Calculated properties

DD-PBE0 predicts that PbMnBr2I2 (C2/m) has a total magnetic moment per atom of 0.83 μ_B/atom.

r2SCAN+SOC gives PbSiGe6 (No. 82) ((001) in-plane biaxial strain of +3%) a mean density of states in a window of roughly ±0.2 eV centred on EF of 0.024 states/eV per atom, a strain energy of 15.14 meV/atom and an average in-plane stress (tensile positive) of 3.173 GPa.